Zn11Zr (I4_1/amd)
functional: DFT-r2SCAN
volume: 15 Å³ per atom

GeAs2O7 (P21/c)
functional: r²SCAN+rVV10
electrons' distance to the next band at their edge: 1.30 eV
holes' least distance to the next band, among the states near their edge: 0.00 eV
hole mass in the lightest direction: 2.95 mₑ
hole mass in the heaviest direction: 24.5 mₑ
distance from the holes' edge to the other spin's: 0.00 eV
holes' distance to the next band at their edge: 0.00 eV

Cs2MgGeSe4 (P42/nnm)
functional: HSE06+D3
theoretical least direct gap: 1.89 eV
theoretical band gap with spin-orbit coupling: 1.65 eV
density: 4.80 g/cm³
energy above competing phases: 73 meV/atom

N48RuW7Zr24 (Cm)
functional: DFT-r2SCAN
largest atomic moment: 1.02 μB
magnetisation: 0.00 T
lead of parallel spins over the best other order: -2 meV per magnetic atom

Co9Ga8Sb2 (P4/mmm)
functional: DFT-r2SCAN
remark: the magnetic order is undecided
net magnetic moment: 0.1 μB per atom

As2CdO6 (P-31m), (2-1-12)-oriented surface
functional: r²SCAN+rVV10
surface energy: 1.2 J/m²

Na2O7W2 (P2_1/c)
functional: DFT-HSE06
theoretical band gap: 3.6 eV

Al2As4BeSi (I-4)
functional: DFT-r2SCAN
density: 3.89 g/cm³
energy above competing phases: 16 meV/atom
cohesive energy: 3.83 eV/atom

NO2PbTa (P3_1)
functional: DFT-r2SCAN
net magnetic moment: 0.0 μB per atom

monoclinic LaS2
functional: rev-vdW-DF2
formation energy: -2.0 eV per atom
observed: LaS2 (phase not stated): formation enthalpy -156.7 kcal/mol (298 K)

BiCu4Na2O8 (P2_1/m)
functional: DFT-r2SCAN
remark: the magnetic order is undecided
largest atomic moment: 0.36 μB
magnetisation: 0.06 T
size of the spin polarisation at Fermi level: 47 %
lead of parallel spins over the best other order: 0.5 meV per magnetic atom

InS8Ta4 (R3m)
functional: DFT-HSE06
theoretical band gap: 0.6 eV